Computed values

cubic double perovskite Ba2ScTaO6 | r²SCAN | bulk elastic modulus 164 GPa